| crystal | symmetry | case | method | result |
|---|---|---|---|---|
| hexagonal Ti | P6$_{3}$/mmc, No. 194 | isolated [0001] wire in vacuum, 0.58 nm in diameter,, 7 atoms per unit cell | r2SCAN | fraction of bulk bonds broken in the ideal cut (bond cutoff 3.45 Å) 48 %; undercoordinated atom fraction (as cut, before relaxation) 100 % |
| trigonal Cu$_{2}$Al$_{3}$ | P$\bar{3}$m1, No. 164 | isolated [0001] wire in vacuum, 1.09 nm in diameter,, modeled as a periodic Al$_{19}$Cu$_{13}$ cell of 32 atoms | r2SCAN | fraction of bulk bonds broken in the ideal cut (bond cutoff 3 Å) 22 %; undercoordinated atom fraction (as cut, before relaxation) 66 % |
| tetragonal Pt$_{2}$Si | I4/mmm, No. 139 | isolated [110] wire in vacuum, 0.92 nm in diameter,, modeled as a periodic Pt$_{16}$Si$_{8}$ cell of 24 atoms | r2SCAN | fraction of bulk bonds broken in the ideal cut (bond cutoff 2.97 Å) 23 %; undercoordinated atom fraction (as cut, before relaxation) 75 % |
| trigonal Ni$_{2}$Al$_{3}$ | P$\bar{3}$m1, No. 164 | isolated [2$\bar{1}$$\bar{1}$0] wire in vacuum, 0.85 nm in diameter,, modeled as a periodic Al$_{10}$Ni$_{7}$ cell of 17 atoms | r2SCAN | fraction of bulk bonds broken in the ideal cut (bond cutoff 2.91 Å) 28 %; undercoordinated atom fraction (as cut, before relaxation) 82 % |